Formula, Space group, Functional, Result
LaAu2Al, Pnma, r2SCAN meta-GGA, mean Bader charge on lanthanum atoms 1.59 e; mean Bader charge on gold atoms -1.50 e; mean Bader charge on aluminum atoms 1.42 e
CaScMg6, P-6m2, r2SCAN meta-GGA, R(450 nm) 66 %; R(550 nm) 65 %; R(633 nm) 65 %; R(650 nm) 66 %
TiCoZnAl, F-43m, r2SCAN meta-GGA, ΔE_f -0.4 eV atom⁻¹
CsNaYCl5, C2/c, r2SCAN+rVV10 shifted to the HSE06 gap, refractive index at 589 nm at 13° to the c axis 1.63; refractive index for 589 nm light polarised at an angle of 29° to the a-axis 1.65; refractive index n_b at 589 nm 1.65
Sr2MgPt7P3, I-4m2, r2SCAN meta-GGA, "optical dielectric constant (real part, 633 nm) -3.9; absorptive part ε_2 of the complex permittivity for 633 nm light 17"
CaSc4S6, Cmcm, r2SCAN meta-GGA, R(450 nm) 23 %; R(550 nm) 14 %; R(633 nm) 9 %; R(650 nm) 8 %
Sr4Ta3VO12, Im-3m, r2SCAN+U, local magnetic moment on Ta -0.06 μB; local magnetic moment on V 1.91 μB
CaAg2Sn3, Immm, r2SCAN meta-GGA, "bare Drude plasma energy 4.65 eV; minimum principal-axis bare plasma energy ħω_p,min 3.44 eV; lowest plasmon energy 11.92 eV; negative of the ratio of the real to the imaginary part of the permittivity at 633 nm 0.89; α_s (opaque sample) 28 %; visible transmittance T_vis at a film thickness of 10 nm 26 %"